Task: estimate the B3LYP-D4/C-PCM result for aqueous AlCl2(H2O)-NHAl(OH)2(H2O) (before any attack on the bond shown by the dash).
Answer: Al(central)–N(leaving) bond length 1.907 Å